First-principles data

At the r2SCAN+D3(BJ) level, BiSeBr in P21/m (+3.38% shear strain between [010] and [100]) shows a wavenumber of the lowest-lying optical phonon at the Brillouin zone centre (negative if imaginary) of 29.21 1/cm.